Simulation summary

Compound & System & Theory & Remark & Result \\
\hline
methylated amorphous SiO2 (a model of SiOCH), with 2.8 Si-CH3 and 1.4 OH per nm², carrying the product of O-H* + Ru(tmm)(CO)3 → O-Ru(CO)3(tmm·H)* & reaction Ru(CO)3(tmm·H)* + H2 → Ru(CO)2(tmm·H)(H2)* + CO, 1.45 nm² cell, gas at 10 Pa & transition-state theory on HSE06-D3(BJ)//r²SCAN+rVV10 & not checked against measurements; a lower path may exist; one patch of a glass that a learned potential made; the precursor's own reaction is doubtful; the slab may have a lower form; with estimated vibrations & log10(r$_{net}$ / s⁻¹) per site at 150 °C, competing reactions neglected -15.5; log10(r$_{net}$ / s⁻¹) per site at 250 °C, competing reactions neglected -12.0; log10(r$_{net}$ / s⁻¹) per site at 350 °C, competing reactions neglected -9.6; log10(r$_{net}$ / s⁻¹) per site at 450 °C, competing reactions neglected -7.9 \\
a-Si$_{3}$N$_{4}$ with 4.3 NH$_{2}$/nm² and 4.3 NH/nm² & reaction [C6H5S]* + HfCl4 → Cl* + [C6H5S]HfCl3 at a full inhibitor layer of benzenethiol (bound by PhSH + NH2* → C6H5S* + NH3; 3.4 per nm²), 1.16 nm² supercell, gas pressure 10 Pa & transition-state theory on optB88-vdW//r²SCAN+rVV10 & not checked against measurements; its edge-sharing tetrahedra may be unusually reactive; one patch of a glass that a learned potential made; the slab has a lower form; with estimated vibrations & log10(r$_{net}$ / s⁻¹) per site at 150 °C, competing reactions neglected -19.8; log10(r$_{net}$ / s⁻¹) per site at 250 °C, competing reactions neglected -16.4; log10(r$_{net}$ / s⁻¹) per site at 350 °C, competing reactions neglected -14.0 \\
amorphous HfO$_{2}$ with 6.7 OH per 100 Å² of surface & reaction O-H* + HfCp2Me2 → O-Hf(C5H5)2Me* + CH4 (HfCp2Me2 = bis(cyclopentadienyl)dimethylhafnium) at a full inhibitor layer of acetylacetone (enol) (bound by Hacac + OH* → C5H7O2* + H2O; 3.3 per nm²), 1.19 nm² supercell, gas pressure 10 Pa & transition-state theory on optB88-vdW//r²SCAN+rVV10 & not checked against measurements; a spectator ligand has slipped on or left its metal; a surface atom is drawn up, over an unknown barrier; an unconfirmed saddle; one patch of a glass that a learned potential made; with estimated vibrations & log10(r$_{net}$ / s⁻¹) per site at 150 °C, competing reactions neglected -18.3; log10(r$_{net}$ / s⁻¹) per site at 250 °C, competing reactions neglected -15.3; log10(r$_{net}$ / s⁻¹) per site at 350 °C, competing reactions neglected -13.3 \\
amorphous Al$_{2}$O$_{3}$ with 7.2 OH per 100 Å² of surface & reaction C4H11OSi* + H* → C4H12OSi at a full inhibitor layer of butylsilane (bound by SiH3(nBu) + H* → SiC4H11* + H2; 2.7 per nm²), cell footprint 1.11 nm² & transition-state theory on ωB97M-V//r²SCAN+rVV10 & r2SCAN+rVV10 missed its lab check on layers' densities and losses; one patch of a glass that a learned potential made; the loss may only thin the layer; the reference surface relaxed to a lower form; the slab has a lower form & log10(r$_{net}$ / s⁻¹) per site at 150 °C, competing reactions neglected -1.2; log10(r$_{net}$ / s⁻¹) per site at 250 °C, competing reactions neglected 2.7; log10(r$_{net}$ / s⁻¹) per site at 350 °C, competing reactions neglected 5.4; log10(r$_{net}$ / s⁻¹) per site at 450 °C, competing reactions neglected 7.2 \\